Simulation summary

[DD-RSH-CAM] In3AlAs4 (I-42m): calculated band gap = 0.9 eV
[r2SCAN+SOC] BaCaSn₂Te₄ (P2/m): calculated band gap = 1.1 eV